Calculated properties

TiGeSi (Fdd2), Zr substituting for Ti, 25% Zr; r²SCAN; lattice constant a: 4.985 Å; cell parameter along the b axis: 8.748 Å; c: 8.549 Å; average bond length at the dopant site (10 nearest neighbors): 2.810 Å; per-atom volume change ΔV/V_0: 4.358 %
D023 HfAl3 (I4/mmm), (100) surface, 8.0 Å film; r²SCAN+rVV10 (remark: doubtful: it includes the strain energy of another functional's geometry); surface energy σ: 2.03 J/m2